| Formula | System | Theory | Remark | Result |
|---|---|---|---|---|
| methylated amorphous SiO<sub>2</sub> with 2.8 Si-CH<sub>3</sub>/nm² and 1.4 OH/nm² (model of SiOCH) | reaction C-H* + RuO4 → C-(RuO4·H)* at a full inhibitor layer of butanoic acid (bound by nPrCOOH + OH* → C4H7O2* + H2O; 0.7 per nm²), supercell area 1.45 nm², p<sub>gas</sub> = 10 Pa | transition-state theory on r2SCAN+rVV10 | not checked against measurements; one patch of a glass that a learned potential made; the slab may have a lower form; with estimated vibrations | log10 of the prefactor of the reaction from the adsorbed state in s⁻¹ (250 °C) 11.6; log10 of the rate constant of the reaction from the adsorbed state in s⁻¹ (250 °C) 0.4 |
| amorphous Al2O3 with 7.2 OH per nm² | reaction MoCl5 → MoCl4* + Cl* at a full inhibitor layer of butylphosphonic acid (bound by BuPO3H2 + OH* → PC4H10O3* + H2O; 5.4 per nm²), less one molecule per cell,, 1.11 nm² cell, gas at 10 Pa | transition-state theory on r2SCAN+rVV10 | not checked against measurements; an unconfirmed saddle; one patch of a glass that a learned potential made; the reference layer relaxed to a lower form; the slab has a lower form; with estimated vibrations | log10 of the prefactor of the reaction from the adsorbed state in s⁻¹ (400 °C) 13.2; log10 of the rate constant of the reaction from the adsorbed state in s⁻¹ (400 °C) -2.8 |
| bare ruthenium(0001) | reaction HfCl4 → HfCl3* + Cl* at a full inhibitor layer of ethanol (bound by EtOH → C2H5O* + ½ H2; 5.7 per nm²), supercell area 1.57 nm², p<sub>gas</sub> = 10 Pa | transition-state theory on r2SCAN+rVV10 | not checked against measurements; a higher saddle may lie on the way; from a constrained structure, not a true saddle; the inhibitors move aside, over an unknown barrier; the top may be a constrained point on the way into the layer; with estimated vibrations | log10 of the prefactor of the reaction from the adsorbed state in s⁻¹ (250 °C) 12.1; log10 of the rate constant of the reaction from the adsorbed state in s⁻¹ (250 °C) 8.2 |
| amorphous Si<sub>3</sub>N<sub>4</sub> with 4.3×10¹⁴ cm⁻² NH<sub>2</sub> and 4.3×10¹⁴ cm⁻² NH | reaction [C6H4N3]* + HfCp(NMe2)3 → NMe2* + [C6H4N3]Hf(C5H5)(NMe2)2 (HfCp(NMe2)3 = (cyclopentadienyl)tris(dimethylamido)hafnium) at a full inhibitor layer of benzotriazole (bound by benzotriazole + NH2* → C6H4N3* + NH3; 3.4 per nm²), less one molecule per cell,, supercell area 1.16 nm², p<sub>gas</sub> = 10 Pa | transition-state theory on r2SCAN+rVV10 | not checked against measurements; its edge-sharing tetrahedra may be unusually reactive; one patch of a glass that a learned potential made; the slab has a lower form; with estimated vibrations | log10 of the prefactor of the reaction from the adsorbed state in s⁻¹ (250 °C) 9.0; log10 of the rate constant of the reaction from the adsorbed state in s⁻¹ (250 °C) -14.8 |
| bare tungsten(110) | reaction HfCp(OMe)3 → Hf(C5H5)(OMe)2* + OMe* (HfCp(OMe)3 = (cyclopentadienyl)trimethoxohafnium) at a full inhibitor layer of acetylacetone (enol) (bound by Hacac → C5H7O2* + ½ H2; 2.7 per nm²), supercell area 1.48 nm², p<sub>gas</sub> = 10 Pa | transition-state theory on r2SCAN+rVV10 | not checked against measurements; with estimated vibrations | log10 of the prefactor of the reaction from the adsorbed state in s⁻¹ (250 °C) 8.2; log10 of the rate constant of the reaction from the adsorbed state in s⁻¹ (250 °C) -14.1 |
| bare copper(111) | reaction Hf(NEtMe)4 → Hf(NEtMe)3* + NEtMe* (Hf(NEtMe)4 = tetrakis(ethylmethylamido)hafnium) at a full inhibitor layer of butanethiol (bound by BuSH → C4H9S* + ½ H2; 6.1 per nm²), less one molecule per cell,, supercell area 1.48 nm², p<sub>gas</sub> = 10 Pa | transition-state theory on r2SCAN+rVV10 | not checked against measurements; a surface atom is drawn up, over an unknown barrier; from a constrained structure, not a true saddle; with estimated vibrations | log10 of the prefactor of the reaction from the adsorbed state in s⁻¹ (250 °C) 10.9; log10 of the rate constant of the reaction from the adsorbed state in s⁻¹ (250 °C) -26.3 |
| bare TiN(100) | reaction MoCl5 → MoCl4* + Cl* at a full inhibitor layer of butanal (bound by butanal → C4H7O* + ½ H2; 5.6 per nm²), less one molecule per cell,, 1.78 nm² cell, gas at 10 Pa | transition-state theory on r2SCAN+rVV10 | not checked against measurements; from a constrained structure, not a true saddle; its electronic state is in doubt; the adsorbed precursor is ionized, so this holds only at about one per cell; with estimated vibrations | log10 of the prefactor of the reaction from the adsorbed state in s⁻¹ (400 °C) 10.8; log10 of the rate constant of the reaction from the adsorbed state in s⁻¹ (400 °C) 8.1 |